Computed values

formula	space group	case	method	remark	average electron effective mass [m0]
C₁₄H₉I	Pnma, no. 62	under 3 GPa pressure	r2SCAN+D3(BJ)	doubtful	0.98